First-principles data

α-aluminum(III) oxide (R-3c), aluminum vacancy, charge -2, spin 1/2, about C1 symmetry, nucleus: Al with 6 O at 1.86 to 1.94 Å, 1.89 Å from the atom with the most spin; r2SCAN on HSE06 geometries; quadrupole coupling eQVzz/h of ²⁷Al -3.18 MHz; net spin on the atom (in its Voronoi cell) -0.005 electrons
hybrid organosilica glass (SiCOH) with CH2 substituted for one in four bridging oxygens (simulation cell Si32C16O48H32), reaction Si-O + HCl → Si-Cl + H-O of one molecule with one Si-O bond, at one 1.63 Å bond in a bridge with Si–O–Si angle 148°, chosen for an energetically low product, nearest neighbours 3 O and 1 C for the attacked Si and 2 Si for the leaving O; PBE0-D3(BJ) on r2SCAN+rVV10 geometries (remark: the glass is a bond-switching model); theoretical gap of the cell at Γ (before the molecule comes) 7.17 eV; theoretical gap of the cell at Γ (with the molecule beside it, before it reacts) 7.19 eV; theoretical gap of the cell at Γ (at the transition state) 7.08 eV; theoretical gap of the cell at Γ (in the product) 7.28 eV